## O-deficient orthorhombic Pca2_1 Hf₀.₅Zr₀.₅O₂ with uncompensated vacancies on 1.56% of the O sites, (111) film at +2% biaxial strain, one quasi-random Hf16Zr16O63 cell, uniform polarization reversal with oxygen crossing the cation planes, through Pbcm
DFT (LDA) results
remark: the same calculation in r2SCAN+rVV10 missed its lab check; real films switch at far lower fields
intrinsic Ec from the steepest slope of the path (forward): 16.5 MV/cm
homogeneous-switching coercive field from the path's steepest slope, backward: 17.4 MV/cm

## polar orthorhombic (Pca21) HfO2 with Y on 12.5% of the cation sites and W on 6.25% of the cation sites, stress-free, one quasi-random Hf26Y4W2O64 cell, uniform polarization reversal with oxygen crossing the cation planes, through Pbcm
DFT-PBEsol results
remark: the same calculation in r2SCAN+rVV10 missed its lab check; real films switch at far lower fields
intrinsic Ec from the steepest slope of the path (forward): 21.8 MV/cm
homogeneous-switching coercive field from the path's steepest slope, backward: 22.9 MV/cm

## Ba- and Nb-codoped o-Hf₀.₅Zr₀.₅O₂ (Pca2₁), Ba at 6.25% and Nb at 12.5% of the cation sublattice, stress-free, one quasi-random Hf13Zr13Nb4Ba2O64 cell, uniform polarization reversal through the tetragonal structure
DFT (LDA) results
remark: the same calculation in r2SCAN+rVV10 missed its lab check; real films switch at far lower fields
intrinsic Ec from the steepest slope of the path (forward): 12.9 MV/cm
homogeneous-switching coercive field from the path's steepest slope, backward: 13.3 MV/cm

## Sc- and V-codoped o-HfO₂ (Pca2₁), Sc at 9.38% and V at 9.38% of the cation sublattice, stress-free, one quasi-random Hf26Sc3V3O64 cell, uniform polarization reversal through the tetragonal structure
r2SCAN+rVV10 results
remark: this method missed its lab check; the tetragonal structure is distorted; real films switch at far lower fields
intrinsic Ec from the steepest slope of the path (forward): 38.9 MV/cm
homogeneous-switching coercive field from the path's steepest slope, backward: 34.6 MV/cm

## Pca2₁ Hf₀.₇₅Zr₀.₂₅O₂ with 3.12% Ti on the cation sites, stress-free, one quasi-random Hf23Zr8TiO64 cell, uniform polarization reversal with the polar and spacer layers swapping roles
DFT (LDA) results
remark: the same calculation in r2SCAN+rVV10 missed its lab check; another path to the same state is lower; real films switch at far lower fields
intrinsic Ec from the steepest slope of the path (forward): 20.2 MV/cm
homogeneous-switching coercive field from the path's steepest slope, backward: 20.5 MV/cm

## polar Pca2₁ Hf₀.₅Zr₀.₅O₂ containing Sc on 12.5% of cation sites together with compensating O-site vacancies on 3.12% of O sites, (111) film at +2% biaxial strain, one quasi-random Hf14Zr14Sc4O62 cell, uniform polarization reversal with oxygen crossing the cation planes, through Pbcm
r2SCAN+rVV10 results
remark: this method missed its lab check; the polar phase is strongly distorted; real films switch at far lower fields
intrinsic Ec from the steepest slope of the path (forward): 22.4 MV/cm
homogeneous-switching coercive field from the path's steepest slope, backward: 15.4 MV/cm

## ferroelectric orthorhombic ZrO₂ (space group Pca21) with 3.12% of the anion sites occupied by N and 3.12% by F, stress-free, Zr32O60N2F2 cell, uniform polarization reversal with the polar and spacer layers swapping roles
DFT (LDA) results
remark: the same calculation in r2SCAN+rVV10 missed its lab check; real films switch at far lower fields
intrinsic Ec from the steepest slope of the path (forward): 10.9 MV/cm
homogeneous-switching coercive field from the path's steepest slope, backward: 5.8 MV/cm

## polar orthorhombic (Pca21) Hf0.5Zr0.5O2 with Sr on 3.12% of the cation sites and compensating vacancies on 1.56% of the O sites, (001) film at 0% biaxial strain, one quasi-random Zr16Hf15SrO63 cell, uniform polarization reversal with the polar and spacer layers swapping roles
r2SCAN+rVV10 results
remark: this method missed its lab check; real films switch at far lower fields
intrinsic Ec from the steepest slope of the path (forward): 11.3 MV/cm
homogeneous-switching coercive field from the path's steepest slope, backward: 10.0 MV/cm

## O-deficient orthorhombic Pca2_1 ZrO₂ with uncompensated vacancies on 3.12% of the O sites, (111) film at -2% biaxial strain, Zr32O62 cell, uniform polarization reversal through the tetragonal structure
DFT-r2SCAN results
remark: the same calculation in r2SCAN+rVV10 missed its lab check; real films switch at far lower fields
intrinsic Ec from the steepest slope of the path (forward): 9.2 MV/cm
homogeneous-switching coercive field from the path's steepest slope, backward: 10.4 MV/cm

## polar Pca2₁ ZrO₂ containing Ga on 6.25% of cation sites together with compensating O-site vacancies on 1.56% of O sites, (111) film at 0% biaxial strain, one quasi-random Zr30Ga2O63 cell, uniform polarization reversal with the polar and spacer layers swapping roles
DFT-PBEsol results
remark: the same calculation in r2SCAN+rVV10 missed its lab check; real films switch at far lower fields
intrinsic Ec from the steepest slope of the path (forward): 5.7 MV/cm
homogeneous-switching coercive field from the path's steepest slope, backward: 3.8 MV/cm

## Pca2₁ Hf₀.₅Zr₀.₅O₂ with 12.5% Ce on the cation sites, (001) film at -2% biaxial strain, one quasi-random Hf14Zr14Ce4O64 cell, uniform polarization reversal with oxygen crossing the cation planes, through Pbcm
r2SCAN+rVV10 results
remark: this method missed its lab check; real films switch at far lower fields
intrinsic Ec from the steepest slope of the path (forward): 15.8 MV/cm
homogeneous-switching coercive field from the path's steepest slope, backward: 15.1 MV/cm

## polar orthorhombic (Pca21) HfO2 with Gd on 6.25% of the cation sites and compensating vacancies on 1.56% of the O sites, (111) film at -2% biaxial strain, one quasi-random Hf30Gd2O63 cell, uniform polarization reversal with oxygen crossing the cation planes, through Pbcm
DFT-PBEsol results
remark: the same calculation in r2SCAN+rVV10 missed its lab check; real films switch at far lower fields
intrinsic Ec from the steepest slope of the path (forward): 16.8 MV/cm
homogeneous-switching coercive field from the path's steepest slope, backward: 16.9 MV/cm